DFT (PBEsol) predicts that CuAgO in Cmme, orthorhombic (ε_[001] = +2%, uniaxial) has a unit-cell parameter a of 5.913 Å, a mass density of 7.045 g/cm³, an average nearest-neighbor distance of 1.906 Å, a minimum distance from Cu to its nearest neighbors of 1.809 Å, a d_max from Cu to its first coordination shell of 1.809 Å and a mean transverse normal strain of -0.695 %.
DFT (PBE) predicts that Si3Ge2Sn in P3m1, trigonal (ε_[0001] = -1%, uniaxial) has a unit-cell parameter a of 4.071 Å, a length of lattice vector c of 9.924 Å, a mass density of 4.059 g/cm³, an average nearest-neighbor distance of 2.446 Å, a minimum distance from Ge to its nearest neighbors of 2.398 Å and a d_max from Ge to its first coordination shell of 2.570 Å.